First-principles data

crystal	case	theory	remark	result
interstitial N at the Si-terminated CoSi$_{2}$(111)/Ta-terminated WC-type TaN(0001) coincidence interface	A = 0.86 nm² per solute, coincidence lattice of 7:12 surface meshes, azimuthal rotation 10.9°, TaN strained by -2.2% and -2.2%	r2SCAN	not checked against measurements; an idealized interface, with no sites tried inside the TaN; the conductor would break within itself first	fracture-surface segregation energy of an interstitial solute relative to bulk CoSi$_{2}$, solute on the TaN side (negative if bound) -4.32 eV
interstitial F at the coincidence interface of Si-terminated CoSi2(111) with two sheets of graphene	one solute atom per 1.10 nm², matched at 3:7 surface cells, rotated by 10.9°, graphene strained by 0.1% and 0.1%	r2SCAN+rVV10	not checked against measurements; an idealized interface, with no sites tried inside the graphene	E$_{seg}$^FS, interstitial solute from bulk CoSi$_{2}$ to the CoSi$_{2}$ fracture surface (negative = bound) -4.42 eV
Si-terminated CoSi$_{2}$(111)/Ti(0001) coincidence interface containing interstitial H	one solute atom per 0.86 nm², with Ti strained -2.2% and -2.2% to fit a 7:12 surface-cell match at 10.9° rotation	r2SCAN	not checked against measurements; an idealized interface, with no sites tried inside the Ti; the partner has distorted; the fracture surfaces are metastable; the host has moments that may be an artifact; the interface was relaxed in a higher electronic state; the conductor would break within itself first	free-surface segregation energy from an interstitial site in bulk CoSi2 (negative if bound) (solute on the Ti fracture surface) -2.12 eV